Simulation summary

HISS predicts that Pb substituting for In in In2Se in P63/mmc (1 in 16) (remark: doubtful: it relaxed to a cell whose proportions differ from the given one's by over 8%) has an average DOS within approximately ±0.4 eV of the Fermi level of 0.254 states/eV per atom.
optB88-vdW gives MgPtPdAl(110) in #216 (d_slab = 13.1 Å) (remark: doubtful: it includes the strain energy of another functional's geometry) a γ_surf of 1.3 J/m^2.
r²SCAN predicts that a neutral vacancy on the magnesium sublattice (site 3 of 3) in Mg6CoNiO8 in #123 (periodic cell with 32 atoms) has an average outward movement of the atoms coordinating the defect site of 0.101 Å and a largest atomic shift in the host crystal of 0.184 Å.
rev-vdW-DF2 predicts that a lead-on-indium substitution in HfPd2In in #123 (biaxially strained by +1.6% in the ordered crystal's own (001) plane, 1 out of 8) (remark: doubtful: it includes the strain energy of another functional's geometry) has a substitution energy E_sub of 0.7 eV.